Simulation summary

| crystal | space group | functional | incompressibility [GPa] |
|---|---|---|---|
| ordered CdCuS1.75Se0.25 | P3m1, #156 | PET-OMAD-S (machine-learned potential) | 68 |
| LaScPS | R3m, #160 | GGA-PBEsol | 91 |
| Ta2NbCN2 | Pm, #6 | GGA-PBEsol | 303 |
| LaAg2Al3 | P6/mmm, #191 | MACE-MPA-0 (machine-learned potential) | 84 |
| Ba2Mg3O5 | Immm, #71 | SevenNet-0 (machine-learned potential) | 93 |
| Mg4PAsI2 | P2/m, #10 | r²SCAN | 45 |
| Nb3PtN | Pmmm, #47 | GGA-PBEsol | 222 |
| NaICl2 | P63/mmc, #194 | MACE-MPA-0 (machine-learned potential) | 12 |